rev-vdW-DF2 predicts that the reaction TaBr5* + Si* → TaBr4* + SiBr* on Si-terminated TaSi2(10-12) precovered with 11.8 Si per nm² (1.53 nm² cell) (remark: this method missed its lab check on clean surfaces' barriers; the clean surface was searched harder than the layer) has an energy of the transition state less that on the clean surface, both relative to the gas of 0.37 eV.
RPBE//rev-vdW-DF2 predicts that the reaction Mo(CO)6* → Mo(CO)5* + CO* on Si-terminated tetragonal MoSi2(112) precovered with 4.8 I per nm² (A = 1.65 nm²) (remark: the reactant is unbound in this method, so this means little) has an activation barrier from the adsorbed reactant of 1.53 eV.
r2SCAN gives an O atom (bonded to 1 In and 2 Ga; 2.80 Å from the defect) at an O vacancy (charge +2; the missing O was bonded to 1 In and 2 Ga; nearest metals Ga at 1.8 Å, In at 2.1 Å, Ga at 2.6 Å, Ga at 3.2 Å and In at 3.3 Å) in amorphous In-Ga oxide (In:Ga = 1:2) (remark: such values missed their lab check; a learned potential made the glass; includes a lasting rearrangement of the glass) a quadrupole coupling C_Q of ¹⁷O of 5.44 MHz and a field-gradient asymmetry η of 0.60.
LAK ΔSCF on r2SCAN geometries gives the nearest metal to an H on metal at an O vacancy holding one H (charge -1; with two electrons trapped on metals) in amorphous oxide with a metal composition of In:Ga:Zn = 5:1:3 (remark: not checked against measurements; a learned potential made the glass; without the cell's charged background, about 0.2 eV higher per unit of positive charge; most sites may ionize in a larger cell; most sites are probably less stable than at charge +1) a core-level Zn 2p binding-energy shift (relative to its element's mean in the defect-free film, mean over the 7 sites where it's bonded to 3 O and 1 H) of -0.07 eV and a core-level Zn 2p binding-energy shift (relative to its element's mean in the defect-free film, mean over the 3 sites where it's bonded to 4 O and 1 H) of -0.39 eV.
HSE06 predicts that the magnesium-indium pair (Mg_{Ga}–In_{Ga}) in wurtzite GaN [P63mc, No. 186] (charge 0, spin 1/2, about C1 symmetry, nucleus: Ga with 4 N at 1.91 to 1.96 Å, 1.91 Å from the atom with the most spin, the 3rd highest in isotropic coupling's size of 3 such) (remark: may not be the lowest state of this charge; the cell is far too small for this state; sensitive to the k-mesh) has a quadrupole coupling eQVzz/h of ⁶⁹Ga of -8.93 MHz, a field-gradient asymmetry η of 0.18, a net spin on the atom (in its Voronoi cell) of -0.003 electrons, a net s spin on the atom (in its PAW sphere) of -0.002 electrons, a net p spin on the atom (in its PAW sphere) of -0.002 electrons and a net d spin on the atom (in its PAW sphere) of 0.004 electrons.
r2SCAN+rVV10 gives the reaction Y* + 3 F* + pyridine(g) → Y vacancy + YF3(py)(g) (py = pyridine) at a top Y atom (originally bonded to 3 O and 3 F) on fluorinated bixbyite Y2O3(111), F areal density 3.1 × 10¹⁴ cm⁻² (cell area 1.94 nm²) (remark: not checked against measurements) an overall reaction energy per atom removed of 7.26 eV.
rev-vdW-DF2 predicts that the reaction HCHO* → HCO* + H* on Ru(0001) precovered with 9.8 CO per nm² (1.02 nm² cell) (remark: not checked against measurements) has a reaction energy (each species adsorbed separately) of -0.40 eV.
r2SCAN+rVV10 predicts that interstitial Na in Bi3SbTe6 [R-3m] (an ordered alloy) has a Bader charge of the Na atom (defect charge +1) of 0.82 e.
PBEsol on HSE06 geometries predicts that the zirconium-nitrogen pair (Zr_{Hf}–N_{O}) in monoclinic HfO2 [P21/c, No. 14] (charge 0, spin 1/2, on the O site with 3 Hf at a mean 2.08 Å, about C1 symmetry, nucleus: O with 3 Hf at 2.14 to 2.26 Å and 1 Zr at 2.25 Å, 2.97 Å from the atom with the most spin) (remark: this charge is never the stable one) has an isotropic ¹⁷O hyperfine coupling a of -3.72 MHz, an axial ¹⁷O hyperfine coupling b (A∥ = a + 2b) of -2.74 MHz, a quadrupole coupling eQVzz/h of ¹⁷O of -0.62 MHz and a net spin on the atom (in its Voronoi cell) of 0.018 electrons.
optB86b-vdW on r2SCAN geometries gives sodium incorporated on the gold sublattice (Na_{Au}) in AuAl2 [Fm-3m, No. 225] (remark: not checked against measurements) a solution energy (against bulk Na and bulk Au) of 4.23 eV.
DD-r2SCAN predicts that Au on Si's site next to interstitial F in diamond cubic Si [Fd-3m] (in its lowest form at each charge) (remark: the spin is unsure) has a transition level above valence band (0/-1) of 0.86 eV, a pressure coefficient of the transition level's height above the valence band (0/-1) of -3 meV/GPa and a pressure coefficient of the transition level's depth below the conduction band (0/-1) of -14 meV/GPa.
r2SCAN predicts that the (10-11) face of Mg [P63/mmc, No. 194] (17.0 Å slab model cut between planes separated by 2.02 Å, atomic positions optimized in a (1×1) cell) has a work function of 3.81 eV. Experimentally, Mg (hcp, P63/mmc) has a work function of 3.64 eV (photoelectric).
DD-r2SCAN gives W on Hf's site next to interstitial H in HfZrO4 [Pc] (net spin 2 μB at charge -1 and 1 μB at charge -2, in a metastable form at charge -1) (remark: such values missed their lab check) a relaxation energy (charge -1, from the geometry of charge -2) of 1.26 eV, a Huang Rhys factor (charge -1, from the geometry of charge -2) of 50, an effective phonon energy (charge -1, along the -1/-2 configuration coordinate) of 21 meV, a relaxation energy (charge -2, from the geometry of charge -1) of 1.23 eV, a Huang Rhys factor (charge -2, from the geometry of charge -1) of 42 and an effective phonon energy (charge -2, along the -1/-2 configuration coordinate) of 25 meV.
transition-state theory on r2SCAN+rVV10 predicts that the reaction Si-O + H2S → Si-SH + H-O of one molecule with one Si-O bond in non-crystalline Si2N2O (scission of a representative 1.64 Å bond, with 1 O and 3 N around the attacked silicon and 2 Si subtending 133° at the leaving oxygen) (remark: not checked against measurements; a learned potential made the glass; other bonds change too; may be several orders of magnitude too high; the attacked bond doesn't fully break; no tunnelling or back reaction) has a log10 of the rate per bond in s⁻¹ (in equilibrium with the gas at 1 bar, 25 °C) of -61.1.
PBEsol ΔSCF on r2SCAN+rVV10 geometries predicts that a Cl atom (in Cl2HSi; bonded to Si; accepting an H bond from O; one of 2 alike) of reacted SiHCl3 (split into Cl2HSi (on O) and Cl (on La)) on hydroxylated hexagonal La2O3(0001) (10.0 OH/nm²) (θ = 0.83 nm⁻²) (remark: its lab check passed, but had no case like this; one of several forms of this termination; the surface is metastable, as it has a lower form; other products may be lower; a little less sure, as it converged slowly) has a core-level Cl 2p3/2 binding energy (from the vacuum level of the adsorbate-free surface, calibrated to one measured line) of 203.98 eV.
optB88-vdW//rev-vdW-DF2 gives the formation of Ir(CH2CHCH2)2* and CH2CHCH2* from Ir(CH2CHCH2)3* on iridium (111) precovered with NH at an areal density of 3.7 × 10¹⁴ cm⁻² (A = 1.61 nm²) (remark: the same calculation in rev-vdW-DF2 missed its lab check on clean surfaces' barriers; the layer rearranges into a lower form than its reference; counts from the reactant's rearranged layer; the top may be too high, as its layer is in a higher form than the reactant's; the search may have missed a lower arrangement of the layer; DFT didn't follow the whole path; the saddle is mainly another motion than the bond's breaking) an activation barrier from the adsorbed reactant of 0.83 eV.
r2SCAN+rVV10 gives an isolated Cr adatom at a close-packed step edge of Rh(100) (remark: the program warned about an electronic state; functionals disagree on its spin; the slab's magnetism may be an artefact) an energy at the step's foot relative to the terrace of -0.450 eV.
ωB97X-D3(BJ) gives the gas-phase abstraction Mo((CH3)3CN)2Cl2 + H → Mo(CH3C(CH2)(CH3)N)((CH3)3CN)Cl2 + H2 (remark: a species has a lower, rearranged form) a reaction entropy at 298 K and 1 bar of 29.7 J/(mol K) and a zero-point contribution to the reaction enthalpy of -12.5 kJ/mol.
HISS gives an As dangling bond (backed by two Ga and one As) near the interface of Al2O3 on As-terminated GaAs(001) (1.6 Å into the GaAs from interface 2, the lower As-terminated (001) face of GaAs against Al2O3, total charge 0, reaction: among the atoms of As-H + HF, a step that breaks As-H, As-H, Ga-As and Al-F and forms As-As, As-H, Ga-H, Al-F, O-Al and Al-F) (remark: one path at one site in one model; an end point may not be fully relaxed; not checked against measurements) a reaction energy (final less initial state) of 0.58 eV.
LC-ωPBE-D3(BJ)/SMD//B3LYP-D4 gives the aqueous reaction H2O2 + Sn(OH)3(NHSnF3) → SnF3(OOH) + Sn(OH)3(NH2) (undissociated molecules at 1 mol/L in pure water, no explicit solvent) (remark: checked against only a few measurements) a Gibbs energy of reaction at 25 °C of 32.7 kJ/mol.
r2SCAN+rVV10 predicts that the reaction Ge-Se + H2 → Ge-H + H-Se of one molecule with one Ge-Se bond in non-crystalline GeSe (mean value for 3 representative bonds) (remark: barely checked against measurements; a learned potential made the glass; probably about 0.2 eV too low, to judge by coupled cluster on molecules; many such bonds gave no path; at some sites the attacked bond doesn't fully break; at some sites it includes a lasting rearrangement of the glass) has a transition-state energy (relative to the free gas and the empty glass) of 1.86 eV.
HISS predicts that the hydrogen-chlorine pair (H_{i}–Cl_{C}) in 4H-SiC (at the h site of C, total magnetic moment 1 μ_B for q = +1 and 0 μ_B for q = 0, metastable configuration for q = +1) (remark: from an extrapolated curve; such barriers missed their lab check, and real ones can be far lower) has a classical capture barrier from the configuration-coordinate curves (hole capture at charge 0) of 2.42 eV.
HISS + transition-state theory with r2SCAN prefactors predicts that interstitial H in amorphous In-Ga-Zn-O with an In:Ga:Zn atomic ratio of 4:1:1 (174-atom supercell, sample 4) (remark: a learned potential made the glass; the activation energy is too high, to judge by measurements) has a log10 of the diffusivity's Arrhenius prefactor in cm²/s (charge +1, 100 to 400 °C) of -0.6.
r2SCAN gives boron hopping between interstitial positions in WN [Pm-3m, No. 221] (remark: not checked against measurements; a lower path may have been missed) a migration barrier for diffusion in three dimensions (without zero-point energy) of 5.52 eV and a migration barrier for diffusion in three dimensions (with zero-point energy) of 5.48 eV.